Calculated properties

Al1 C2 Nb2 Ti1 [P6$_3$/mmc]
functional: hybrid DFT (HSE06)
remark: without LO-TO splitting
highest Γ-point phonon frequency: 691 cm⁻¹

Al4 Rh2 Ru1 [R3m]
functional: DFT-PBEsol
remark: doubtful: the average over energy may be far from the value at the Fermi level itself, and can even change the other way
N(E) within ~0.2 eV of E$_F$: 0.609 states/eV per atom

Hg5 Mg1 Se6 [R32]
functional: SevenNet-l3i5 (machine-learned potential)
cell volume per atom: 29.9 Å^3/atom

Co2AuSn4 [R-3m], at 5 GPa
functional: DFT (LDA)
N(E) within ~0.2 eV of E$_F$: 0.488 states/eV per atom

Hg2 In1 Na1 S4 [Cm]
functional: DFT (r2SCAN)
ρ: 5.252 g/cc
avg. NN distance r$_{NN}$: 2.503 angstrom
lattice constant a: 15.33 angstrom
length of lattice vector b: 4.159 angstrom
length of lattice vector c: 7.496 angstrom
β (conventional cell): 118.0 deg

Mg2 Mo4 Ni1 Rh5 [I4/mmm], -1% (001) biaxial strain
functional: GAM
N(E) within ~0.4 eV of E$_F$: 0.704 states/eV per atom

O12 Pb1 Sn1 W2 Zn2 [P$\bar{3}$], lattice parameters set to Zn$_2$SnGeW$_2$O$_{12}$ values
functional: DFT-PBEsol
calculated band-gap energy: 1.74 eV

P1 Ti1 [Fm$\bar{3}$m], lattice parameters set to ScP values
functional: DFT (r2SCAN)
elastic constant C$_{44}$: 54.40 GPa
Hill-averaged Poisson ratio: 0.153
polycrystalline longitudinal elastic wave velocity v$_l$: 6.062 km/s
transverse elastic wave velocity in the polycrystal: 3.879 km/s
θ$_D$ from elastic constants: 476.6 K

Co3 Mn1 [P6$_3$/mmc]
functional: DFT (r2SCAN)
ρ: 8.302 g/cc
avg. NN distance r$_{NN}$: 2.486 angstrom
lattice constant a: 4.990 angstrom
length of lattice vector c: 4.299 angstrom
shortest Co nearest-neighbor distance: 2.484 angstrom

NiV2Si2 [P4/mbm]
functional: DFT (r2SCAN)
cell volume per atom: 12.4 Å^3/atom

Co2 Ir3 W1 [C2/m], -2.25% strain along the [001] axis, no transverse cell relaxation
functional: DFT-PBEsol
N(E) within ~0.2 eV of E$_F$: 1.135 states/eV per atom
degree of spin polarisation around E$_F$: -19.90 %
largest atomic spin magnetic moment: 0.952 μ_B
elastic strain energy: 10.27 meV per atom
uniaxial stress σ (positive in tension): -11.15 GPa

Bi1 O5 Sr2 Tl1 [Immm]
functional: SevenNet-l3i5 (machine-learned potential)
lowest ω$_{opt}$(Γ) (< 0 if imaginary): -43.56 cm⁻¹

Ag1 Co3 Nb1 Ni1 [Cc]
functional: DFT (r2SCAN)
net magnetic moment μ: 0.73 μB/atom

CuAu-I ordered InGaAs2 [P-4m2]
functional: hybrid DFT (HSE06)
calculated band-gap energy: 0.67 eV
experiment: Ga0.5In0.5As (alloy, F-43m): band gap 0.75 eV

C4 Hf5 Se1 [R$\bar{3}$m]
functional: DFT-PBEsol
calculated band-gap energy: 0.00 eV

C$_{10}$H$_4$Cl$_2$N$_2$S [P$\bar{1}$], at 6 GPa
functional: DFT (r2SCAN)
remark: doubtful
m$_h$* (harmonic average over directions): 0.937 mₑ

NiPtAl12 [P-1]
functional: DFT-PBEsol
remark: without LO-TO splitting
highest Γ-point phonon frequency: 362 cm⁻¹

Br4 Fr3 K1 [Cmmm]
functional: DFT (r2SCAN)
CBM effective mass: 0.36 mₑ

Cd1 Nd1 Rh2 [Pmma]
functional: HSE12s
N(E) within ~0.2 eV of E$_F$: 0.507 states/eV per atom

Au2 Cu1 Ni3 Sn2 [Pm], uniaxial strain ∥ [100]: -1.2%
functional: DFT-PBEsol
calculated band-gap energy: 0.00 eV

Ag2 Fe1 Ni1 [P4mm], lattice parameters set to FeNiCu$_2$ values
functional: DFT (LDA)
N(E) within ~0.2 eV of E$_F$: 0.705 states/eV per atom
mean carrier speed at the Fermi energy: 3.533 10⁵ m/s
degree of spin polarisation around E$_F$: -29.04 %
largest atomic spin magnetic moment: 2.069 μ_B

Pd2 Ru1 Si4 [R$\bar{3}$m]
functional: SG4
N(E) within ~0.2 eV of E$_F$: 0.376 states/eV per atom

Co1 Rh1 Ta4 [F$\bar{4}$3m]
functional: SevenNet-l3i5 (machine-learned potential)
remark: not the ground state
cell volume per atom: 17.5 Å^3/atom

Hf1 Ni2 Zn1 [P4/mmm]
functional: HSEsol
remark: without LO-TO splitting
highest Γ-point phonon frequency: 219 cm⁻¹

Sc2 Se2 Te1 [Immm], +0.5% (001) biaxial strain
functional: hybrid DFT (HSE06)
CBM effective mass: 0.53 mₑ

Bi2 In1 [P6/mmm], +1.6% strain along the [1$\bar{1}$00] axis, no transverse cell relaxation
functional: optB88-vdW
remark: doubtful
mean carrier speed at the Fermi energy: 9.927 10⁵ m/s

Co3AsO8 [R-3m], at 10 GPa
functional: DFT-PBEsol
calculated band-gap energy: 0.00 eV

Fe4 Pd1 Pt1 [F$\bar{4}$3m], +2% strain along the [001] axis, no transverse cell relaxation
functional: BEEF-vdW
net magnetic moment μ: 1.73 μB/atom

W3S2Te4 [P3m1]
functional: GAM
remark: doubtful: it includes the strain energy of another functional's geometry
formation energy: 0.14 eV/atom

Ba1 Hg3 Mg2 O6 [C2/m]
functional: GW (G₀W₀@PBE)
calculated band-gap energy: 3.28 eV

Bi3InS6 [R3m]
functional: rMS-RPBEl
calculated E$_g$^dir: 1.075 eV

Be1 Hg3 S4 [P$\bar{4}$3m]
functional: BLYP
K$_0$: 50 GPa